DFT results

Compound, Space group, Functional, Splitting of the top two valence bands [eV]
TaI₂Cl₂, No. 71, r2SCAN+rVV10, 0.56
Rb₂U₃O₈(TeO₃)₂, No. 2, r2SCAN meta-GGA, 0.30